DFT-r2SCAN predicts that Li3Yb3BiSb2 (P-62m) has a volume per atom of 24.6 Å3/atom.